Computed values

WC gives Ti2TaVSi8 (space group C222) (remark: doubtful: it includes the strain energy of another functional's geometry) an energy of mixing from TiVSi4 and TiTaSi4 in the F222 structure of 1.576 meV/atom.